Calculated properties

r2SCAN gives Ba2ZnO3 (C2/c) a stiffness matrix element C44 of 39.6 GPa, a stiffness matrix element C55 of 46.0 GPa, a stiffness matrix element C66 of 23.6 GPa, a stiffness matrix element C15 of -10.6 GPa, a stiffness matrix element C25 of -2.5 GPa and a stiffness matrix element C35 of -0.5 GPa.
r2SCAN predicts that Pd14SnTe (No. 123) has an average net Bader charge per Pd atom of -0.10 e, an average net Bader charge per Sn atom of 0.91 e and an average net Bader charge per Te atom of 0.45 e.
r2SCAN gives NaMg4Os2H13 (No. 194) a DOS effective mass md* of the conduction band of 2.1 m_0, an effective DOS Nc (T = 300 K) of 7.9e+19 per cm³, an energy difference between the first and second conduction bands of 0.00 eV, a mh of 11 m_0, a hole density-of-states effective mass of 17 m_0 and a VB effective density of states at 300 K of 1.7e+21 per cm³.
r2SCAN+rVV10 shifted to the HSE06 gap gives Fr2SiS4 (No. 12) a static refractive index n(0) of 1.99, a high-frequency relative permittivity of 3.97, a refractive index at a wavelength of 589 nm of 2.06, an optical anisotropy Δn in the long-wavelength limit of 0.228, a 589 nm birefringence of 0.268 and an Abbe value of 21.
r2SCAN+rVV10 predicts that C3H9Cl3GaOP (No. 9) has a bulk elastic modulus of 10 GPa.
r2SCAN predicts that ScNbCoRu (No. 99) has a Sc 3d PDOS at EF (states/eV/Sc atom) of 0.42, a Nb 4d PDOS at EF (states/eV/Nb atom) of 1.11, a Co 3d PDOS at EF (states/eV/Co atom) of 0.35 and a Ru 4d PDOS at EF (states/eV/Ru atom) of 0.34.
r2SCAN predicts that CuAlW2O8 (No. 13) has a m*h (22° off [101]) of 1.1 m_0, a b-axis hole mass mh,b of 1.5 m_0 and a m*h (20° off [10−1]) of 4.7 m_0.
r2SCAN gives DyCuOSe (No. 129) a CBM effective mass of 0.27 m_0.
r2SCAN+rVV10 gives Cu(OH)F (copper(II) hydroxyfluoride) (No. 14) a hydrostatic pressure coefficient of the energy gap of 5.0 meV/GPa, a calculated dE_g/d ln V of -0.42 eV, a calculated hydrostatic deformation potential of the lowest direct gap (dE/d ln V) of -0.15 eV, a slope of ln(magnetic moment) vs. ln(volume) of 0.15 and an incompressibility K of 82.5 GPa.
r2SCAN gives Ti2W7 (No. 164) a V/N of 15.8 Å^3/atom.
r2SCAN gives ZrMoSi (No. 62) a (ρλ)_max (worst transport axis) of 27.7 ×10⁻¹⁶ Ω m².
r2SCAN+rVV10 gives MgCd3Br8 (No. 166) an average net Bader charge per Mg atom of 1.71 e, an average net Bader charge per Cd atom of 1.08 e and an average net Bader charge per Br atom of -0.62 e.
r2SCAN+rVV10 gives LiAuI6 (No. 2) a CBM effective mass of 1.20 m_0.
r2SCAN gives La2Ru2Zn15 (R-3m) a plasma frequency ωp of 2.60 eV, a vF,rms of 3.97 ×10⁵ m/s, a bulk resistivity × electron mean free path of 31.6 ×10⁻¹⁶ Ω m², a minimum plasma frequency of 2.23 eV, a largest principal value of ωp of 3.23 eV and a figure of merit ρλ along the optimal transport axis of 21.9 ×10⁻¹⁶ Ω m².
r2SCAN+U predicts that LuNpO3 (No. 62) has an enthalpy of formation of -3.66 eV/atom.
r2SCAN predicts that Sc3CuAl3 (No. 44) has a number of 3d electrons per scandium atom in filled states of 1.9, an occupied Sc 3d band center relative to the Fermi level of -1.48 eV, a number of 3d electrons per copper atom in filled states of 9.7, an occupied Cu 3d band center relative to the Fermi level of -3.35 eV, a number of 3p electrons per aluminum atom in filled states of 2.6 and an occupied Al 3p band center relative to the Fermi level of -2.49 eV.